monolayer ZrS2 on MoSi2(110) / r2SCAN+rVV10 / unrelaxed work of separation W_sep 0.910 J/m² / equilibrium interlayer distance deq 2.674 angstrom / WF of the contact 4.130 eV / vacuum-level shift ΔE_vac upon sheet adsorption 1.101 eV